Computed values

We ran r²SCAN+rVV10 on tricarbonyl(trimethylenemethane)ruthenium adsorbed on a full inhibitor layer of butanethiol (bound by BuSH → C4H9* + S* + ½ H2; 2.7 per nm²) on bare W(110) surface (1.48 nm² supercell) and found that its shortest H–S distance between the molecule and an inhibitor (H in the molecule, S in the inhibitor) is 2.88 Å, its height of the precursor's Ru relative to the undisturbed layer's topmost non-H atom is 1.9 Å and its adsorbate net charge from Bader analysis is -0.01 e.
When bis(ethylcyclopentadienyl)ruthenium adsorbed on a full inhibitor layer of methanethiol (bound by MeSH → CH3S* + ½ H2; 6.2 per nm²), less one molecule per cell, on bare TiN(100) (1.78 nm² cell) is calculated with r²SCAN+rVV10, the shortest H–S distance between the molecule and an inhibitor (H in the molecule, S in the inhibitor) is 2.88 Å, the height of the precursor's Ru relative to the undisturbed layer's topmost non-H atom is 3.6 Å and the adsorbate net charge from Bader analysis is 0.01 e.